We ran r2SCAN on the (103) surface of chalcopyrite InGaP2 [I-42d] and found that its γ_surf is 0.97 J m⁻².

We ran r2SCAN on the (331) surface of YRh2Si [Fm-3m, no. 225] (remark: perhaps lowered by a distortion) and found that its γ_surf is 0.86 J m⁻².

When the (111) surface of Ba2NiUO6 [Fm-3m] (another cut) is calculated with r2SCAN+U (remark: may be polar), the γ_surf is 1.40 J m⁻².

We ran r2SCAN on the (10-11) surface of LiMg8Au6 [R-3, no. 148] and found that its γ_surf is 0.90 J m⁻².

When the (001) surface of V3GaN [Cmcm] is calculated with r2SCAN, the γ_surf is 2.14 J m⁻².

We ran r2SCAN on the (110) surface of CuInTe2 [I-42d, no. 122] and found that its γ_surf is 0.35 J m⁻².

When the (120) surface of Mg2InPN4 [Pmn21, no. 31] is calculated with r2SCAN, the γ_surf is 1.61 J m⁻².

We ran r2SCAN on the (0001) surface of BaLa2O2 [P-3m1] and found that its γ_surf is 0.42 J m⁻².

We ran r2SCAN on the (010) surface of Sc4Pd2In5 [Pbam] and found that its γ_surf is 1.08 J m⁻².

When the (100) surface of PbSc2Se4 [Pnma, no. 62] is calculated with r2SCAN, the γ_surf is 0.37 J m⁻².

When the (21-31) surface of Y6TeO12 [R-3, no. 148] is calculated with r2SCAN, the γ_surf is 1.18 J m⁻².

We ran r2SCAN on the (111) surface of Fe13Zn3 [Amm2, no. 38] and found that its γ_surf is 2.19 J m⁻².